Formula  Case  Functional  Remark  ⁶⁷Zn quadrupolar coupling constant C_Q [MHz]
am-InGaZnO$_{4}$  Zn atom (bonded to 4 O; 3.69 Å from the defect) at an O vacancy (charge +2; the missing O was bonded to 1 Ga and 2 Zn; nearest metals Zn at 1.9 Å, Ga at 2.1 Å, Zn at 2.6 Å, Zn at 2.8 Å and Zn at 3.3 Å)  LAK on r²SCAN geometries  such values missed their lab check; a learned potential made the glass  37.3